Simulation summary

formula & symmetry & functional & result & measured \\
\hline
In2AlPSb2 & I-4m2 & PET-OMAD-S (machine-learned potential) & elastic stiffness constant C$_{44}$ 32.34 GPa; Hill-averaged Poisson ratio 0.290; Vickers hardness (empirical model) 3.723 GPa; polycrystalline P-wave velocity 4.090 km s⁻¹; transverse elastic wave velocity in the polycrystal 2.223 km s⁻¹; θ$_{D}$^el 239.1 K & - \\
wurtzite mercury telluride & - & PET-OMAD-S (machine-learned potential) & elastic stiffness constant C$_{44}$ 8.95 GPa; Hill-averaged Poisson ratio 0.378; polycrystalline P-wave velocity 2.550 km s⁻¹; transverse elastic wave velocity in the polycrystal 1.128 km s⁻¹; θ$_{D}$^el 116.3 K & HgTe (F-43m): Poisson's ratio = 0.35 (290 K, Hill average from single-crystal stiffnesses), longitudinal speed of sound = 2.76 km/s (298 K); HgTe (zincblende, F-43m): Debye temperature = 143 K (T → 0 limit, from elastic constants, ultrasonic pulse superposition) \\
shandite-type Pb$_{2}$Ni$_{3}$Se$_{2}$ & R$\bar{3}$m & PET-OMAD-S (machine-learned potential) & elastic stiffness constant C$_{44}$ 33.55 GPa; Hill-averaged Poisson ratio 0.327; polycrystalline P-wave velocity 3.122 km s⁻¹; transverse elastic wave velocity in the polycrystal 1.584 km s⁻¹; θ$_{D}$^el 200.9 K & - \\
SrAlSiH & P3m1 & PET-OMAD-S (machine-learned potential) & elastic stiffness constant C$_{44}$ 43.62 GPa; Hill-averaged Poisson ratio 0.192; polycrystalline P-wave velocity 5.714 km s⁻¹; transverse elastic wave velocity in the polycrystal 3.529 km s⁻¹; θ$_{D}$^el 439.2 K & - \\